- Si-site Zn at the coincidence heterointerface of CoSi$_{2}$(111) (Si termination) with Si$_{3}$N$_{4}$(0001) (β phase), solute at the most compressed of the Si sites, 0.49 nm² of interface per solute, matching 4:1 surface unit cells, rotated 0°, Si$_{3}$N$_{4}$ at -1.2% and -1.2% strain: DFT-r2SCAN (remark: not checked against measurements; an idealized interface, with no sites tried inside the Si3N4; depends on the coverage, as the cell is narrow) solute binding energy relative to a substitutional site in bulk CoSi$_{2}$, negative if bound 0.07 eV